DFT results

Within r2SCAN, ThGeO4 (space group I41/amd) (-3% uniaxial strain along [100], other dimensions held) (remark: without LO-TO splitting) is found to have a highest phonon wavenumber at q = 0 (without LO–TO splitting) of 864 1/cm.
Within PBEsol, a sheet of ZrSe2 (remark: without LO-TO splitting) is found to have a highest phonon wavenumber at q = 0 (without LO–TO splitting) of 257 1/cm.
Within PET-OMat-S (machine-learned potential), Li3Hg2SbO6 (space group C2/m) (remark: without LO-TO splitting) is found to have a highest phonon wavenumber at q = 0 (without LO–TO splitting) of 567 1/cm.
Within optB88-vdW, chalcopyrite-type zinc tin antimonide (pressure: 4 GPa) (remark: without LO-TO splitting) is found to have a highest phonon wavenumber at q = 0 (without LO–TO splitting) of 224 1/cm.
HfSiSe (space group P4/nmm) (on the lattice of HfSiS) was studied in PET-MAD-S 1.6 (machine-learned potential) (remark: without LO-TO splitting), where its highest phonon wavenumber at q = 0 (without LO–TO splitting) equals 364 1/cm.
MnPdCo (space group No. 164) was studied in MACE-MPA-0 (machine-learned potential) (remark: not the ground state; without LO-TO splitting), where its highest phonon wavenumber at q = 0 (without LO–TO splitting) equals 204 1/cm.
Mg4CuBi2Sb3 (space group Pm) was studied in PET-OMAD-S (machine-learned potential) (remark: without LO-TO splitting), where its highest phonon wavenumber at q = 0 (without LO–TO splitting) equals 272 1/cm.
Within LDA, alpha-beryllium chloride (+2% (100) biaxial strain) (remark: without LO-TO splitting) is found to have a highest phonon wavenumber at q = 0 (without LO–TO splitting) of 693 1/cm.
Within LDA, CdI2-type hafnium diselenide (+0.75% (0001) biaxial strain) (remark: without LO-TO splitting) is found to have a highest phonon wavenumber at q = 0 (without LO–TO splitting) of 216 1/cm.
Measurements on unstrained Se (trigonal, P3121) find a highest zone-centre phonon of 237 cm⁻¹ (A1 Raman). trigonal selenium (+1% (0001) biaxial strain) was studied in PBE+D3(BJ) (remark: without LO-TO splitting), where its highest phonon wavenumber at q = 0 (without LO–TO splitting) equals 205 1/cm.
B2 ruthenium aluminide was studied in PBEsol (remark: without LO-TO splitting), where its highest phonon wavenumber at q = 0 (without LO–TO splitting) equals 324 1/cm.
Ga₂MgAs₂ (space group No. 65) was studied in PET-OMAD-S (machine-learned potential) (remark: without LO-TO splitting), where its highest phonon wavenumber at q = 0 (without LO–TO splitting) equals 226 1/cm.
Within MACE-MPA-0 (machine-learned potential), Hg₂AgAu (space group No. 25) (remark: without LO-TO splitting) is found to have a highest phonon wavenumber at q = 0 (without LO–TO splitting) of 108 1/cm.
Within PET-MAD-S 1.6 (machine-learned potential), MgAgCu (space group Imma) (remark: without LO-TO splitting) is found to have a highest phonon wavenumber at q = 0 (without LO–TO splitting) of 280 1/cm.
AlBP₂ (space group No. 156) (with the lattice vectors of GaBP₂) was studied in PET-MAD-S 1.6 (machine-learned potential) (remark: without LO-TO splitting), where its highest phonon wavenumber at q = 0 (without LO–TO splitting) equals 716 1/cm.
Within PET-OMAD-S (machine-learned potential), dhcp aluminum (pressure: 3 GPa) (remark: without LO-TO splitting) is found to have a highest phonon wavenumber at q = 0 (without LO–TO splitting) of 331 1/cm.